compound & space group & functional & remark & ΔE$_{mix}$ vs. Fm$\bar{3}$m SrO and Fm$\bar{3}$m PbO [meV/atom] \\
\hline
O$_{4}$Pb$_{3}$Sr & Pm$\bar{3}$m & HSE06 hybrid DFT & doubtful: it includes the strain energy of another functional's geometry & -33.11 \\
Sr3PbO4 & Pm-3m & WC & doubtful: it includes the strain energy of another functional's geometry & -36.77 \\